First-principles data

* CaLa2CoO6 (space group R-3), substitutional Sr on the La site (Sr(La)), substituted fraction x = 1/8: r²SCAN+rVV10 substitution energy 2.42 eV
* Mg3CuAl3Ge2 (space group P31m), substitutional Bi on the Ge site (Bi(Ge)), substituted fraction x = 1/6: DFT-PBEsol substitution energy 0.92 eV
* RbICl (space group P-1), substitutional Ca on the Rb site (Ca(Rb)), substituted fraction x = 1/10: DFT-PBEsol substitution energy -1.26 eV
* IrRhCuSi (space group F-43m), Mn substituting for Cu, 1 in 8: DFT (LDA) (remark: doubtful: it includes the strain energy of another functional's geometry) substitution energy 0.26 eV
* Ti2TaGe (space group P4/mmm), substitutional Pb on the Ge site (Pb(Ge)), substituted fraction x = 1/8: MACE-MPA-0 (machine-learned potential) substitution energy 1.73 eV
* Cd2Sn2As3Sb (space group C2), Se substituting for As (site 1 of 2), 1 in 12: DFT-HSE06 (remark: doubtful: it includes the strain energy of another functional's geometry) substitution energy -0.01 eV
* 1T-PtSe2, substitutional Lu on the Pt site (Lu(Pt)), substituted fraction x = 1/9: OFR2 (remark: doubtful: it includes the strain energy of another functional's geometry) substitution energy -2.32 eV
* AgTlSn2Cl6 (space group P1), substitutional Pb on the Sn site (Pb(Sn)) (3-fold site), substituted fraction x = 1/6: DFT-PBEsol substitution energy -0.30 eV